Calculated properties

Calculations on rhombohedral Co₃Ir₂ (R3̄m) with r²SCAN yield an Ir local moment of 0.49 Bohr magnetons.
Calculations on U4PuO10 (R-3m) with r2SCAN+U yield a Pu local moment of 4.01 Bohr magnetons.
Calculations on cubic KSrFeCmO₆ (F4̄3m) with r2SCAN+U yield a Fe local moment of 3.65 Bohr magnetons, a Cm local moment mCm of 4.85 Bohr magnetons and an O local moment of -0.07 Bohr magnetons.
With r2SCAN+rVV10, we obtain for Rb3PaSb3Se8 (R-3m) a Pa local moment of 0.97 Bohr magnetons.
Calculations on tetragonal Cs₂AgF₅ (P4/mmm) with r²SCAN yield an Ag local moment of 0.43 Bohr magnetons.
Calculations on trigonal La₉In₃N₂ (P3̄m1) with r²SCAN yield a N local moment of 0.03 Bohr magnetons.
Calculations on hexagonal La₃Ni₂Pt₁₃ (P6/mmm) with r²SCAN yield a Ni local moment of 0.41 Bohr magnetons.
With r2SCAN+U, we obtain for triclinic Sr₄CoIr₃O₁₂ (P1̄) a Co local moment of 2.66 Bohr magnetons.
With r2SCAN+U, we obtain for rhombohedral Ra₂YbMoO₆ (R3̄m) an Yb local moment of 0.74 Bohr magnetons and a Mo local moment of -0.47 Bohr magnetons.
With r²SCAN, we obtain for orthorhombic W₆MoCr (Cmmm) a Mo local moment of 0.07 Bohr magnetons and a Cr local moment of 0.45 Bohr magnetons.
Calculations on orthorhombic CuNiPtO₄ (Imma) with r2SCAN+U yield a Cu local moment of -0.47 Bohr magnetons, a Ni local moment of 1.57 Bohr magnetons and a Pt local moment of -0.04 Bohr magnetons.
With r2SCAN+U, we obtain for trigonal Rb₃Li₂PuF₉ (P3̄m1) a Pu local moment of 3.50 Bohr magnetons.
Calculations on Mg2Cr3VS8 (R-3m) with r²SCAN yield a Cr local moment of 2.81 Bohr magnetons and a V local moment of 1.76 Bohr magnetons.
With r2SCAN+U, we obtain for ZnMnCr2O6 (R3) a Mn local moment of 2.79 Bohr magnetons.
Calculations on tetragonal Sr₅In₂Bi (I4/mcm) with r²SCAN yield an In local moment of 0.10 Bohr magnetons and a Bi local moment of 0.05 Bohr magnetons.
Calculations on monoclinic Ni₈Pt₂Ge (C2/m) with r²SCAN yield a Pt local moment of 0.28 Bohr magnetons.